Simulation summary

## alpha-Ga2O3 in R-3c, P on O's site, charge +5, P relaxed off the site, like an interstitial beside a vacancy, no free-carrier scattering, 1e20 defects/cm³
HSE06 (partly with r²SCAN force constants) + T-matrix and Boltzmann transport results
remark: the same calculation in r2SCAN missed its lab check on dopants that give free carriers; the defect's scattering is probably a little low
κ$_L$ (⊥ c, 300 K): 8.75 W m-1 K-1
κ$_{ph}$(300 K) along c: 10.1 W m-1 K-1